Simulation summary

DFT (r2SCAN) run on Ge4Pt2Ta3Zr (P1, No. 1) finished: average volume per atom = 16.8 Å³ per atom